First-principles data

CdSb₂O₆ (P4₂/mnm, tetragonal) by r2SCAN+rVV10 -> volume 12.2 Å^3/atom
BaZn7Pd8F48 (R-3) by r2SCAN0 -> volume 12.5 Å^3/atom
Ca₆Zr₇Tc(BO₃)₁₄ (R3̄, rhombohedral) by r2SCAN -> volume 11.2 Å^3/atom
Au₂Hf₃Zr₄N₆ (R3̄m, rhombohedral) by r2SCAN -> volume 13.5 Å^3/atom
Tl₇RuP₈O₁₆F₁₆ (C2/m, monoclinic) by r2SCAN+rVV10 -> volume 15.9 Å^3/atom
Mg3Cr2F12 (P21212) by r2SCAN -> volume 11.2 Å^3/atom
Ba₃TiO₅ (I4/mcm, tetragonal) by r2SCAN -> volume 17.6 Å^3/atom
Sc₂W₅O₂ (I4/mmm, tetragonal) by r2SCAN+rVV10 -> volume 13.8 Å^3/atom